Calculated properties

Task: estimate the DFT-r2SCAN result for the zirconium titanium molybdenum nitride Zr2TiMo5N3 [P4/mmm].
Answer: magnetic moment 0.00 μB per atom

Q: What does DFT-r2SCAN give for Ti6N5 [C2/m]?
A: The magnetic moment is 0.00 μB per atom.

Task: estimate the DFT-r2SCAN result for the sodium barium palladium oxide Na2Ba3Pd4O8 [Pm].
Answer: magnetic moment 0.00 μB per atom

Task: estimate the r2SCAN+rVV10 result for the niobium nickel arsenide NbNi2As3 [P-3m1].
Answer: magnetic moment 0.00 μB per atom